Computed values

Crystal	Space group	System	Method	Remark	Result
monoclinic Al2Ga3N3As2	C2, monoclinic	-	HSE06	-	mean bond length at the Al site for 2-fold coordination 1.943 Å; mean bond length at the Ga site for 2-fold coordination 2.009 Å
hexagonal intermetallic CrIr (11-20) surface	P-6m2, hexagonal	9.3 Å thick film	r2SCAN	doubtful: the cells may be in different spin or electronic states, so their differences needn't come from the stated change	surface energy per unit area 3.15 J/m2
trigonal intermetallic MgScCu2Ga2 (11-20) surface	P-3m1, trigonal	8.5 Å thick film	HISS+SOC	-	electronic DOS in a window of about ±0.2 eV centered on the Fermi energy 0.350 states/eV per atom
HgZn4Te5	I-4m2	(100) surface, 8.7 Å film	Stillinger-Weber (force field)	-	surface energy per unit area 0.65 J/m2
monoclinic Li4Ca3Si2N6	C2/m, monoclinic	-	AM05	-	calculated widest band gap in the vicinity of the Fermi level 2.253 eV; calculated energy of the lowest unoccupied state relative to the highest occupied state 2.253 eV
orthorhombic Eu2Zn4SiGe3	Amm2, orthorhombic	-	HSE06	-	magnetic moment 1.41 μB/atom
trigonal intermetallic BaSrAg2Zn2 (11-20) surface	P-3m1, trigonal	6.9 Å thick film	PBEsol	doubtful	electronic DOS in a window of about ±0.2 eV centered on the Fermi energy 0.702 states/eV per atom
monoclinic lithium orthotantalate	P2/c, monoclinic	Vac(Li)[0] defect (site 1 of 6), supercell of 48 atoms	r2SCAN	-	total magnetization of the cell 1 μ_B; highest spin moment of any atom 0.589 μ_B
orthorhombic intermetallic Rh5In6 (001) surface	Immm, orthorhombic	13.6 Å thick film	HSEsol	-	calculated electronic band gap 0.00 eV
monoclinic lutetium tungstate	C2/c, monoclinic	-	r2SCAN	-	volume 13.1 Å^3/atom
tetragonal Hf2NiSi2 (hafnium nickel silicide)	P4/mbm, tetragonal	Vac(Si)[0] defect, supercell of 30 atoms	r2SCAN	-	electronic DOS in a window of about ±0.4 eV centered on the Fermi energy 0.390 states/eV per atom
tetragonal HfNb2CN2 (110) surface	I4mm, tetragonal	6.7 Å thick film	HISS	-	electronic DOS in a window of about ±0.2 eV centered on the Fermi energy 0.191 states/eV per atom
monoclinic intermetallic Ti3TaNb	C2/m, monoclinic	-	PBEsol	-	frequency of the lowest Γ-point optical mode (negative values denote imaginary frequencies) 69.51 1/cm
tetragonal DyNi2Ge2 (dysprosium nickel germanide)	I4/mmm, tetragonal	-	HSE06	-	electronic DOS in a window of about ±0.2 eV centered on the Fermi energy 0.438 states/eV per atom; spin polarisation of the electronic states near the Fermi level -8.06 %; highest spin moment of any atom 5.066 μ_B
monoclinic intermetallic Rh3Cu7 (110) surface	C2/m, monoclinic	7.0 Å thick film	HSE06	-	workfunction 4.63 eV
tetragonal intermetallic Ti5Pd3 (110) surface	P4/mmm, tetragonal	8.2 Å thick film	r2SCAN	-	surface energy per unit area 2.01 J/m2
Co2Cu2Al	I4/mmm	-	r2SCAN	doubtful: it relaxed to a cell whose proportions differ from the given one's by over 8%; without LO-TO splitting	highest phonon wavenumber at q = 0 (without LO–TO splitting) 360 1/cm
tetragonal intermetallic PtPd3	I4/mmm, tetragonal	H(i)[0] defect, supercell of 32 atoms	HSE06	-	electronic DOS in a window of about ±0.4 eV centered on the Fermi energy 1.197 states/eV per atom
Ga2Ti2O7	P21/c	Zn substituting for Ga, 1 in 8	HSE06	-	calculated widest band gap in the vicinity of the Fermi level 2.625 eV; calculated energy of the lowest unoccupied state relative to the highest occupied state 2.149 eV; total magnetization of the cell 1 μ_B; highest spin moment of any atom 0.745 μ_B
Ca2PbBr6	C2/m	sheet, 1 layer	rVV10	doubtful	direction-averaged hole mass m_h (harmonic mean) 1.668 mₑ
monoclinic Li3LaAt6	C2, monoclinic	Vac(Li)[0] defect (site 2 of 3), 30-atom simulation cell, with respect to the elemental phases	r2SCAN+D4	doubtful: it includes the strain energy of another functional's geometry	energy of formation 3.23 eV
cubic perovskite BaNbO3	Pm-3m	Rh substituting for Nb, 1 in 7	PBEsol	-	a 4.059 Å; doped-site bond distance d_avg, averaged over the 6 nearest neighbours 2.041 Å; ΔV/V (per-atom volumes) -0.987 %
monoclinic SbTeSe	C2/m, monoclinic	Ge(Sb) defect, 1-in-12 replacement	LDA	doubtful: it includes the strain energy of another functional's geometry	ΔE_sub 0.24 eV
tetragonal Sr2Rh3PdGe4 (strontium rhodium palladium germanide)	P-4m2, tetragonal	Vac(Ge)[0] defect (site 1 of 3), supercell of 30 atoms	r2SCAN	-	average nearest-neighbor outward relaxation at the defect site 0.004 Å; largest displacement magnitude among host-lattice atoms 0.082 Å
tetragonal intermetallic MnFe2PtNi12	I4/mmm, tetragonal	Vac(Fe)[0] defect, supercell of 32 atoms	r2SCAN	-	electronic DOS in a window of about ±0.4 eV centered on the Fermi energy 0.777 states/eV per atom; spin polarisation of the electronic states near the Fermi level -60.07 %; total magnetization of the cell 34.61 μ_B; highest spin moment of any atom 3.806 μ_B
hexagonal BaCu2Si (barium copper silicide)	P63/mmc, hexagonal	(10-10) facet, 10.7 Å thick film	r2SCAN	-	mean distance to the closest neighbouring atom 2.550 Å; film thickness measured between the outermost atomic centers 9.745 Å; minimum interatomic distance 2.335 Å
orthorhombic VTe4 (vanadium telluride)	Cccm, orthorhombic	Va(V)[0] defect, supercell size: 30 atoms, chemical potential limit: V-rich	PBEsol	-	energy of formation 1.76 eV
Ca2Ag4SnGe3	Amm2	-	PBEsol	-	calculated electronic band gap 0.00 eV
MnPbTeO6	P312	(11-20) surface, 5.1 Å film	MACE-MPA-0 (machine-learned potential)	not the ground state	surface energy per unit area 0.85 J/m2
B2 BeTi	-	Ti(Be)[0] defect, supercell of 64 atoms	r2SCAN	doubtful: the moment doesn't fit the electron count, so bands are partly filled on this k-mesh	total magnetization of the cell 3.327 μ_B; highest spin moment of any atom 1.369 μ_B
triclinic CdSn5O6 (cadmium tin oxide)	P1, triclinic	Pb(Sn) defect (site 3 of 5), 1-in-15 replacement	r2SCAN+D3(BJ)	-	calculated widest band gap in the vicinity of the Fermi level 0.616 eV; calculated energy of the lowest unoccupied state relative to the highest occupied state 0.616 eV
monoclinic intermetallic Au3Ag7 (100) surface	C2/m, monoclinic	7.9 Å thick film	v2-sregTM	-	electronic DOS in a window of about ±0.2 eV centered on the Fermi energy 0.297 states/eV per atom